HfSc2Cu3Al6 (C2/m)
functional: DFT (r2SCAN)
volumetric mass density: 5.366 g/cm3
mean NN distance: 2.817 Å
a: 9.775 Å
unit cell dimension b: 5.665 Å
lattice parameter c: 6.940 Å
cell angle beta (conventional cell): 90.01 deg

HfZn3 (I4/mmm)
functional: DFT (r2SCAN)
volumetric mass density: 9.906 g/cm3
mean NN distance: 2.732 Å
average distance between Zn and its 12 nearest neighbours: 2.872 Å

Sn3Ge3SiC (Pm)
functional: DFT-PBEsol
remark: doubtful: this method may have relaxed the cell to another structure than the given one
volumetric mass density: 5.451 g/cm3
mean NN distance: 2.290 Å
a: 7.238 Å
unit cell dimension b: 3.957 Å
lattice parameter c: 7.368 Å
cell angle beta (conventional cell): 117.6 deg

TiTaCr4 (F-43m), -2% (110) biaxial strain
functional: DFT (r2SCAN)
volumetric mass density: 9.192 g/cm3
mean NN distance: 2.519 Å
minimum first-shell distance around Ti: 2.781 Å
maximum first-shell Ti–neighbour separation r_max: 2.987 Å
strain along the (110) plane normal: 1.992 %

CsKS2 (Imm2)
functional: hybrid DFT (HSE06)
volumetric mass density: 2.498 g/cm3
mean NN distance: 2.716 Å
a: 4.990 Å
unit cell dimension b: 7.192 Å
lattice parameter c: 8.747 Å
⟨d_NN⟩ (K site, 6-fold coordination): 3.375 Å

Cr4PdGaS8 (F-43m)
functional: DFT (r2SCAN)
volumetric mass density: 4.238 g/cm3
mean NN distance: 2.342 Å
a: 10.01 Å
⟨d_NN⟩ (Pd site, 4-fold coordination): 2.360 Å

MgCd2Zn3Te6 (P3m1)
functional: DFT (r2SCAN)
volumetric mass density: 5.303 g/cm3
mean NN distance: 2.709 Å
a: 4.460 Å
lattice parameter c: 22.01 Å
⟨d_NN⟩ (Te site, 4-fold coordination): 2.740 Å

Li2MgCdSb2 (P-4m2)
functional: DFT (r2SCAN)
volumetric mass density: 4.441 g/cm3
mean NN distance: 2.876 Å
a: 4.709 Å
lattice parameter c: 6.644 Å
⟨d_NN⟩ (Sb site, 8-fold coordination): 2.882 Å

Ga2Al2AsSb3 (Cm)
functional: DFT (r2SCAN)
volumetric mass density: 4.785 g/cm3
mean NN distance: 2.568 Å
a: 14.15 Å
unit cell dimension b: 4.266 Å
lattice parameter c: 7.399 Å
cell angle beta (conventional cell): 100.1 deg

MoRu3Al2 (P4/mmm)
functional: DFT (r2SCAN)
volumetric mass density: 9.120 g/cm3
mean NN distance: 2.600 Å
a: 3.002 Å
lattice parameter c: 9.152 Å
⟨d_NN⟩ (Al site, 8-fold coordination): 2.601 Å

Zr3As4 (I-43d)
functional: DFT (r2SCAN)
volumetric mass density: 6.993 g/cm3
mean NN distance: 2.788 Å
a: 8.166 Å
average distance between Zr and its 8 nearest neighbours: 2.827 Å

ZrTa2Ti3 (P4/mmm)
functional: DFT (r2SCAN)
volumetric mass density: 8.931 g/cm3
mean NN distance: 2.845 Å
a: 3.445 Å
lattice parameter c: 9.350 Å
mean radius of the first coordination shell around the titanium site: 3.055 Å

K4ICl7 (P1)
functional: DFT-PBEsol
volumetric mass density: 2.190 g/cm3
mean NN distance: 2.707 Å
lattice parameter c: 10.03 Å
⟨d_NN⟩ for Cl: 2.417 Å
⟨d_NN⟩ for I: 2.901 Å

Ge7Sb (R3m)
functional: DFT (r2SCAN)
volumetric mass density: 6.359 g/cm3
mean NN distance: 2.722 Å
a: 7.771 Å
lattice parameter c: 9.440 Å
average distance between Sb and its 3 nearest neighbours: 2.737 Å
average distance between Ge and its 3 nearest neighbours: 2.723 Å

MgZn4SSe4 (I-4m2)
functional: hybrid DFT (HSE06)
volumetric mass density: 4.558 g/cm3
mean NN distance: 2.451 Å
a: 4.021 Å
lattice parameter c: 28.56 Å
⟨d_NN⟩ (Mg site, 4-fold coordination): 2.552 Å

SrTe2 (C2/c)
functional: DFT (r2SCAN)
volumetric mass density: 5.107 g/cm3
mean NN distance: 3.027 Å
a: 10.74 Å
unit cell dimension b: 5.103 Å
lattice parameter c: 9.442 Å
cell angle beta (conventional cell): 120.5 deg